We ran DFT (r2SCAN) on a neutral Sr monovacancy (site 1 of 3) in orthorhombic Sr5Tl3 (Fmmm, #69) (32-atom cell, Tl-rich) and found that its formation energy is 0.7 eV.